Simulation summary

LaRhGe3 (I4mm), -3% biaxial strain in the (110) plane / optB88-vdW / DOS near E_F (about ±0.2 eV) 0.352 states/eV per atom / energy relative to the unstrained structure 18.89 meV atom⁻¹ / average in-plane normal stress (+ tensile, − compressive) -4.900 GPa
ordered Al0.5Ga0.5As (F-43m) / r²SCAN / calculated E_g 1.4 eV
Mo3B (Cmcm) / PBE / bulk modulus B 272 GPa
ZrTi2N3 (P-3m1), -1.5% uniaxial strain along [0001] / PET-OMAD-S (machine-learned potential) / average volume per atom 10 Å³/atom
Mg2Zn2SSe3 (Pm) / r²SCAN / E_f -1.2 eV per atom
WTiO4 (Cmmm), -2% biaxial strain in the (010) plane / PET-OMat-S (machine-learned potential) (remark: doubtful: it relaxed to a cell whose proportions differ from the given one's by over 8%) / average volume per atom 11 Å³/atom
Ca3Ru2O7 (bilayer calcium ruthenate) (I4/mmm), on the lattice of Sr3Ru2O7 / PBEsol (remark: doubtful) / net magnetic moment μ 0.3 Bohr magnetons per atom
ScSbSe2Te, sheet, +2% biaxial strain in its plane / PET-OMat-S+D3(BJ) (machine-learned potential) / lowest optical-branch frequency at the BZ center (negative for an imaginary mode) 50.11 cm^-1